{"formula": "In₂GeTe", "sg": "I4̄2d", "case": "valence-band holes", "xc": "r²SCAN + spin-orbit coupling", "remark": "The undoped crystal's own electrons and holes change the coefficient by 10 μV/K or more up to 10¹⁸ per cm³ at 300 K, up to 10¹⁹ at 600 K and up to 10¹⁹ at 900 K, and the second set's often at heavier doping and lower temperature too. Those values, of which some even have their sign reversed, hang on the gap, and on giving electrons and holes the same relaxation time. r2SCAN usually makes a gap too narrow. HSE06 gives these bands a gap of 0.36 eV", "highest power factor over relaxation time (300 K) [×10¹⁰ W/(m K² s)]": 6.2, "highest power factor over relaxation time (600 K) [×10¹⁰ W/(m K² s)]": 22, "highest power factor over relaxation time (900 K) [×10¹⁰ W/(m K² s)]": 42}
{"formula": "AgIn5S8", "sg": "F-43m", "case": "holes", "xc": "HSE06 + spin-orbit coupling", "Seebeck coefficient at 300 K (doping 1e+18 per cm³) [μV/K]": 749, "Seebeck coefficient at 300 K (doping 1e+19 per cm³) [μV/K]": 551, "Seebeck coefficient at 300 K (doping 1e+20 per cm³) [μV/K]": 352, "Seebeck coefficient at 300 K (doping 1e+21 per cm³) [μV/K]": 155}
{"formula": "Lu₂Hf₂O₇", "sg": "C2/m", "case": "at T = 300 K", "xc": "DFT (r2SCAN)", "median free path (heat carriers) [nm]": 33, "median speed (heat carriers) [km/s]": 2.5, "median lifetime (heat carriers) [ps]": 12}
{"formula": "Tl₃NbS₄", "sg": "I4̄3m", "case": "n-type carriers", "xc": "HSE06 + spin-orbit coupling", "highest power factor over relaxation time (with a coefficient of at least 100 microvolt per K, 300 K) [×10¹⁰ W/(m K² s)]": 3.8}
{"formula": "SrAu2GeSe4", "sg": "I222", "xc": "r²SCAN and r²SCAN+rVV10", "highest polar longitudinal frequency [cm-1]": 279}
{"formula": "Ca3SnF2", "sg": "Cmcm", "xc": "DFT (r2SCAN)", "formation energy [eV per atom]": -2.50}
{"formula": "C₁₆H₁₂NiO₁₂", "sg": "P1̄", "xc": "r²SCAN+rVV10 and HSE06", "highest polar longitudinal frequency [cm-1]": 3613}
{"formula": "PdPt₂F₉", "sg": "C2", "xc": "r²SCAN and PBEsol+U", "remark": "signs depend on the cell's orientation", "piezoelectric stress coefficient (e14) [C/m²]": 0.82, "piezoelectric stress coefficient (e16) [C/m²]": 0.30, "piezoelectric stress coefficient (e21) [C/m²]": 0.21, "piezoelectric stress coefficient (e22) [C/m²]": -0.04, "piezoelectric stress coefficient (e23) [C/m²]": -0.02, "piezoelectric stress coefficient (e25) [C/m²]": 0.02}
{"formula": "Cd2P3I", "sg": "C2/c", "case": "at 300 K", "xc": "DFT (r2SCAN)", "frequency below which heat is carried in 100 nm grains (50%) [cm-1]": 49, "frequency below which heat is carried in 100 nm grains (90%) [cm-1]": 163}
{"formula": "PbVO3", "sg": "P4mm", "xc": "r²SCAN+U and HSE06", "elastic constant (C11) [GPa]": 167, "elastic constant (C12) [GPa]": 96.8, "elastic constant (C13) [GPa]": 43.5, "elastic constant (C33) [GPa]": 46.6, "elastic constant (C44) [GPa]": 51.0, "elastic constant (C66) [GPa]": 96.1}
{"formula": "tetragonal BaSnF₄", "xc": "r²SCAN+rVV10", "percent change of axes for 1 percent of volume (a)": 0.13, "percent change of axes for 1 percent of volume (c)": 0.74}
{"formula": "AgAsSe₂", "sg": "P4mm", "xc": "DFT (r2SCAN)", "remark": "has imaginary modes", "most imaginary phonon frequency [cm-1]": -114}